DFT results

## MgHf₃B₄C₂ in R3̄m
PBEsol results
resistivity at 300 K of a square wire 8 nm wide: 47.2 μΩ cm

## (401̄) Ca₅Sm₂Rh surface in C2/m
r2SCAN results
surface energy: 0.50 J/m²

## Rb₅AlO₄ in Pca2₁
HSE06 results
computed band gap: 2.88 eV

## K₂SnSi₃O₉·H₂O in P2₁/c
r2SCAN, averaged at 300 K, over all directions results
mean hole mass: 13.06 mₑ